{"formula": "InAl3P4", "sg": "P-43m, cubic", "case": "Co incorporated on the In sublattice, atomically ordered alloy", "xc": "hybrid DFT (HSE06)", "distance between Co and its nearest neighbor P in the +1 charge state [Å]": 2.33, "cobalt displacement from the lattice site in the +1 charge state [Å]": 0.02, "distance between Co and its nearest neighbor P in the 0 charge state [Å]": 2.35, "cobalt displacement from the lattice site in the 0 charge state [Å]": 0.01, "distance between Co and its nearest neighbor P in the -1 charge state [Å]": 2.35, "cobalt displacement from the lattice site in the -1 charge state [Å]": 0.01}